Formula & Symmetry & Method & Remark & Energy of mixing from RbMgH2F and RbMgH2Cl in the P4/mmm structure [meV/atom] \\
\hline
Rb₂Mg₂H₄ClF & I4/mmm & PBEsol+D3(BJ)-ATM & doubtful: the cell and its end members may not have kept one structure & 19.78 \\